{"formula": "Mg-Pt-Zn compound MgPtZn", "sg": "No. 189", "xc": "r2SCAN", "average Bader volume per Mg atom [Å³]": 6.0, "average Bader volume per Pt atom [Å³]": 29.6, "average Bader volume per Zn atom [Å³]": 14.1}
{"formula": "barium neptunium nitride Ba4NpN5", "sg": "No. 79", "xc": "r2SCAN", "zz component of the Ba electric-field-gradient tensor in its principal axis system [×10²¹ V/m²]": 15.8, "ηQ(Ba)": 0.99, "absolute value of the nuclear quadrupole coupling constant of barium [MHz]": 90.1, "highest zero-field quadrupole resonance frequency of the Ba nuclei [MHz]": 51.9}